Calculated properties

A (101)-oriented surface of tetragonal ordered AgIn$_{0.5}$Ga$_{0.5}$S$_{2}$ in I$\bar{4}$ (another cut of the same face) was studied in DFT-r2SCAN, where its surface energy γ equals 0.45 J/m^2.

A (0001)-oriented surface of rhombohedral Hf$_{3}$O in R$\bar{3}$c was studied in DFT-PBEsol, where its surface energy γ equals 2.03 J/m^2.

Within DFT-r2SCAN, a (001)-oriented surface of tetragonal La$_{4}$Pb$_{2}$O in I4/mmm is found to have a surface energy γ of 0.44 J/m^2.

A (211)-oriented surface of cubic Pr$_{12}$Ni$_{6}$Ge in Im$\bar{3}$ (spin-unpolarized) was studied in DFT-r2SCAN, where its surface energy γ equals 0.93 J/m^2.

Within DFT-r2SCAN, a (10$\bar{1}$1)-oriented surface of hexagonal Nb$_{2}$MnFe$_{3}$ in P6$_{3}$/mmc is found to have a surface energy γ of 2.62 J/m^2.

A (0001)-oriented surface of rhombohedral Nb$_{2}$Ga$_{4}$C$_{5}$ in R$\bar{3}$m was studied in DFT-r2SCAN, where its surface energy γ equals 0.46 J/m^2.

Within DFT-r2SCAN, a (001)-oriented surface of tetragonal Mn$_{2}$Fe$_{3}$Al$_{4}$ in I4/mmm is found to have a surface energy γ of 2.46 J/m^2.

The (111) surface of Cu2CdGeTeS3 in Cm was studied in r2SCAN+rVV10, where its surface energy γ equals 0.58 J/m^2.

The (101) surface of ScFe4Ga4Al4 in I4/mmm was studied in DFT-r2SCAN, where its surface energy γ equals 1.65 J/m^2.

Within DFT-r2SCAN, a (10$\bar{1}$1)-oriented surface of rhombohedral Ba$_{2}$BiSbO$_{6}$ is found to have a surface energy γ of 0.77 J/m^2.

Within DFT-r2SCAN, a (102)-oriented surface of tetragonal NdZnAsO in P4/nmm is found to have a surface energy γ of 0.73 J/m^2.

Within DFT-r2SCAN, a (401)-oriented surface of monoclinic BiRe$_{2}$O$_{6}$ in C2/c is found to have a surface energy γ of 1.28 J/m^2.

Within r2SCAN+rVV10, a (10$\bar{1}$4)-oriented surface of rhombohedral Ga$_{3}$Se in R$\bar{3}$m is found to have a surface energy γ of 0.50 J/m^2.

Within DFT-PBEsol, a (100)-oriented surface of perovskite SrCeO$_{3}$ is found to have a surface energy γ of 0.90 J/m^2.

Within DFT-r2SCAN, the (211) surface of MnGe2Se4 in Pnma (remark: may be polar) is found to have a surface energy γ of 0.30 J/m^2.

Within DFT-r2SCAN, the (103) surface of CaZn2O3 in Immm is found to have a surface energy γ of 0.88 J/m^2.

A (10$\bar{2}$)-oriented surface of monoclinic NaCa$_{2}$OsO$_{6}$ in P2$_{1}$/c was studied in DFT-r2SCAN, where its surface energy γ equals 0.78 J/m^2.

A (102)-oriented surface of orthorhombic La$_{3}$As$_{2}$O in Pnma was studied in r2SCAN+rVV10 (remark: perhaps lowered by a distortion), where its surface energy γ equals 1.04 J/m^2.

The (0001) surface of CaSn4Te5 in R-3m was studied in r2SCAN+rVV10, where its surface energy γ equals 0.41 J/m^2.

Within r2SCAN+rVV10, a (100)-oriented surface of orthorhombic Cu$_{2}$SnTe$_{3}$ in Imm2 is found to have a surface energy γ of 0.49 J/m^2.

A (101)-oriented surface of orthorhombic NaB$_{3}$H$_{8}$ in Pmmn was studied in r2SCAN+rVV10, where its surface energy γ equals 0.17 J/m^2.

Within DFT-r2SCAN, the (001) surface of Co5Al6 in Immm is found to have a surface energy γ of 2.21 J/m^2.

A (201)-oriented surface of triclinic Pd$_{4}$Cu$_{5}$Sb in P$\bar{1}$ was studied in DFT-r2SCAN, where its surface energy γ equals 1.30 J/m^2.

A (110)-oriented surface of tetragonal FeAlSi in I4mm was studied in DFT-r2SCAN, where its surface energy γ equals 1.29 J/m^2.